Computed values

* W(110) (clean surface), Mo(CO)6 adsorbed on a full inhibitor layer of trichloro(propyl)silane (bound by Si(nPr)Cl3 → SiC3H7* + 3 Cl*; 1.3 per nm²), lateral cell area: 1.48 nm²: transition-state theory on r²SCAN+rVV10 (remark: not checked against measurements; the adsorbed molecule has taken so much charge that it has all but reacted; the inhibitors move aside, over an unknown barrier; with estimated vibrations) Arrhenius activation energy of molecular desorption (250 °C) 3.54 eV, log10 of the prefactor of molecular desorption in s⁻¹ (250 °C) 19.5, log10 of the rate constant of molecular desorption in s⁻¹ (150 °C) -22.6, log10 of the rate constant of molecular desorption in s⁻¹ (250 °C) -14.6, log10 of the rate constant of molecular desorption in s⁻¹ (350 °C) -9.1
* a-Si₃N₄ with 4.3 NH₂/nm² and 4.3 NH/nm², 1,2,4-triazole adsorbed, lateral cell area: 1.16 nm²: transition-state theory on rev-vdW-DF2//r²SCAN+rVV10 (remark: not checked against measurements; one patch of a glass that a learned potential made; the slab has a lower form) Arrhenius activation energy of molecular desorption (250 °C) 0.92 eV, log10 of the rate constant of molecular desorption in s⁻¹ (150 °C) 6.2, log10 of the rate constant of molecular desorption in s⁻¹ (250 °C) 8.3, log10 of the rate constant of molecular desorption in s⁻¹ (350 °C) 9.7, log10 of the rate constant of molecular desorption in s⁻¹ (450 °C) 10.7